1. CsKPtC2 (space group P3m1): PBE theoretical energy band gap 1.2 eV
2. TiTaSi4 (space group P-1), Ge-for-Si substitution (Ge(Si)) (next to 4 Si, 3 Ta and 1 Ti), 1/24 substitution: r2SCAN DOS near EF (about ±0.4 eV) 0.388 states/eV per atom